[DFT-PBEsol] Pb3Sn3S4Se2 [P3m1], neutral Vac_Se (next to 3 Pb and 3 Sn), supercell size: 36 atoms: theoretical gap between the highest occupied and lowest unoccupied levels = 0.049 eV
[DFT-HSE06] ordered Si0.5Ge0.25Sn0.25 [P-4m2]: theoretical widest gap in the density of states around E_F = 0.778 eV, theoretical gap between the highest occupied and lowest unoccupied levels = 0.778 eV
[DFT-r2SCAN] Sr2Pt4Al3Si [C222], neutral Vac_Pt (site 3 of 3), 30-site supercell, all Δμ = 0 relative to the elemental phases (remark: doubtful: it includes the strain energy of another functional's geometry): E_form = 3.3 eV
[SG4] Hf2Ir(1 0 0) surface [I4/mmm], slab thickness = 6.5 Å: electronic density of states near the Fermi level (within about 0.2 eV) = 1.045 states/eV per atom